[LDA] SbP (antimony phosphide) [P2₁]: calculated bandgap = 0.00 eV
[r²SCAN] ScInN₂ [R3̄m]: average electron effective mass = 0.72 m0
[PW91] alpha-Bi2Pd [C2/m]: average DOS within approximately ±0.2 eV of the Fermi level = 0.386 states/eV per atom
[AM05] LiHg₃ [P6₃/mmc], Cu on the Li site (Cu_Li), under +1.2% of biaxial strain in the (0001) plane, 1 in 6: average DOS within approximately ±0.4 eV of the Fermi level = 0.253 states/eV per atom